Simulation summary

PBE+D3(BJ) run on ordered GaSe0.5S0.5 [P3m1], sheet, 3 layers finished: me* = 0.18 m_0
DFT-PBEsol run on Fe6Sn3Si2Ge [P-6m2] finished: ρ = 7.558 g cm⁻³, average nearest-neighbor distance = 2.450 Å, unit-cell parameter a = 5.048 Å, c lattice constant = 8.162 Å, avg. distance from Ge to its 6 NNs = 2.525 Å, avg. distance from Si to its 6 NNs = 2.463 Å